Computed values

InGeTe3(010) slab in No. 11, 8.5 Å film; vdW-DF3-opt1; calculated band gap: 0.00 eV
Mg5Zn4Al4(101) slab in No. 87, 11.3 Å film; PBEsol+D3(BJ) (remark: doubtful: it includes the strain energy of another functional's geometry); surface energy: 1.31 J/m2
Co5Ni4Cu3 in Cm; PBEsol; mean distance from Cu to its 12 nearest neighbours: 2.481 Å
ScFe4P2 in No. 136, substitutional Pt on the Fe site (Pt_Fe), 1 in 16; r2SCAN; substitution energy: -0.40 eV
Zr5Ti3N4 in No. 25, neutral H interstitial defect (H_i), 36-atom cell; PBEsol; density of states within about 0.4 eV of the Fermi level: 0.518 states/eV per atom
CdAl2SnO6 in No. 146, substitutional Na on the Cd site (Na_Cd), 1 in 7; r2SCANh; calculated widest gap near the Fermi level: 3.412 eV; largest spin moment on one atom: 0.039 μB
In3AlAs2Sb2 in No. 160, substitutional Ge on the In site (Ge_In) (next to 1 As and 3 Sb), 1 in 12; HSE06; calculated gap between filled and empty levels: 0.000 eV
Sc2Pt3Al in No. 166; PBEsol; density of states within about 0.4 eV of the Fermi level: 0.574 states/eV per atom
L12 titanium trialuminide in No. 221, substitutional Cr on the Ti site (Cr_Ti), 1 in 8; r2SCAN; density of states within about 0.4 eV of the Fermi level: 0.479 states/eV per atom; spin polarisation near the Fermi level: 3.26 %; net spin moment of the cell: 4.189 μB; largest spin moment on one atom: 3.230 μB
Pd8Ag, (100)-cut slab, about 8 Å thick ({110} on the underlying cubic axes), with Au for the outermost Pd; PBEsol; density of states within about 0.2 eV of the Fermi level: 1.050 states/eV per atom
GaAl4PAs4 in No. 8; PBEsol; bulk modulus: 74 GPa
RbMg4Sb3 in No. 123, neutral Rb-site vacancy (V_Rb), 32-atom cell; HSE06; calculated widest gap near the Fermi level: 1.378 eV; calculated gap between filled and empty levels: 0.000 eV